Simulation summary

formula; method; remark; result
glassy niobium lanthanum oxide (La/(Nb+La) = 0.29); r2SCAN+rVV10; a learned potential made the glass; mass density 5.19 g/cm^3
glassy SiZrON (27.8 at.% Si, 7.8 at.% Zr, 50.9 at.% O and 13.5 at.% N); r2SCAN+rVV10; "a learned potential made the glass; this method failed its lab check; its conductivities tend to be low"; κAF(600 K) 1.05 W/(m K)
glassy HfLuON (32.5 at.% Hf, 4.9 at.% Lu, 43.2 at.% O and 19.4 at.% N); r2SCAN+rVV10; "a learned potential made the glass; this method failed its lab check; its conductivities tend to be low"; "Allen-Feldman thermal conductivity at 300 K 0.806 W/(m K); thermal diffusivity coefficient at 300 K 0.328 mm²/s"
amorphous Ge40S29Se19Te12; r2SCAN+rVV10; a learned potential made the glass; "mass density 4.073 g/cm^3; E 23.433 GPa; mean number of nearest neighbours 2.780; average bond distance 2.397 Å; formation energy per atom -0.164 eV atom⁻¹"
glassy aluminum silicon oxide (Al0.87Si0.13O1.565); r2SCAN+rVV10; a learned potential made the glass; "harmonic vibrational heat capacity per unit mass at 100 K 0.222 J g⁻¹ K⁻¹; harmonic vibrational heat capacity per unit mass at 150 K 0.393 J g⁻¹ K⁻¹; harmonic vibrational heat capacity per unit mass at 200 K 0.547 J g⁻¹ K⁻¹; harmonic vibrational heat capacity per unit mass at 250 K 0.674 J g⁻¹ K⁻¹; harmonic vibrational heat capacity per unit mass at 300 K 0.777 J g⁻¹ K⁻¹; harmonic vibrational heat capacity per unit mass at 400 K 0.920 J g⁻¹ K⁻¹"
amorphous In38Al29Sn17Ga16 oxide; r2SCAN+rVV10; "a learned potential made the glass; this method failed its lab check; its conductivities tend to be low"; "Allen-Feldman thermal conductivity at 300 K 0.817 W/(m K); thermal diffusivity coefficient at 300 K 0.326 mm²/s"
amorphous Ge35Sb20Te45; HSE06 hybrid DFT; a learned potential made the glass; theoretical electronic band gap ignoring tail states 1.177 eV
glassy Se-Si-As-Te (23 at.% Si, 11 at.% As and 8 at.% Te, balance Se); r2SCAN+rVV10; "a learned potential made the glass; its conductivities tend to be high"; "Cahill–Pohl κ_min at 300 K 0.23 W/(m K); glass-limit thermal conductivity from Cahill's formula for T ≫ ΘD 0.23 W/(m K); speed of sound (longitudinal) 2.01 km/s; shear sound velocity 1.10 km/s"